Calculated properties

- MoO(P$_2$O$_7$) (P1), element: Li: r2SCAN+U average lithium insertion voltage 4.28 V, Li insertion capacity 92 mAh/g
- LiTi3O5 (Cm), element: Li: DFT-r2SCAN average lithium insertion voltage 1.25 V
- AlCrVO$_7$ (P2$_1$), element: Li: DFT-r2SCAN average lithium insertion voltage 3.35 V, Li insertion capacity 108 mAh/g
- CdFeF$_6$ (P$\bar{1}$), element: Li: r2SCAN+U average lithium insertion voltage 6.28 V, Li insertion capacity 93 mAh/g